First-principles data

Q: What does transition-state theory on HSE06-D3(BJ)//r²SCAN+rVV10 with a ωB97M-V cluster correction give for the reaction Si3H8(g) → Si3H7* + H* (dissociative adsorption) at the two atoms of one dimer (bare Si and bare Si) on (2×1)-reconstructed Si(001) slab with the remaining surface sites capped by H atoms (cell area 2.36 nm²) (remark: r2SCAN+rVV10 missed its lab check on barriers)?
A: The decadic logarithm of the unimolecular rate constant (s⁻¹) for reaction of the adsorbed complex at 800 °C is 11.3 and the decadic logarithm of the unimolecular rate constant (s⁻¹) for reaction of the adsorbed complex at 1000 °C is 11.4.